transition-state theory on rev-vdW-DF2//r2SCAN+rVV10 (no better than guessing on published processes) gives the initial uptake of MoOCl4 after the inhibitor acetic acid (100 Pa; a full layer wherever it stays) on bare TiN(100) versus amorphous Al2O3 with 7.2 OH per nm² (precursor pressure at the surface 10 Pa) (remark: this method missed its lab check on sticking probabilities; first steps on ideal surfaces, not a film's selectivity; one patch of a glass that a learned potential made; the limits are for a further step that takes 1 s or no time; the slab has a lower form; this approach missed its lab check on selectivity; uptake on TiN(100) is rough) a lower bound on log₁₀(r_TiN(100)/r_Al2O3) at 250 °C of 5.1 and an upper bound on log10(r_TiN(100)/r_Al2O3) at 250 °C of 23.9.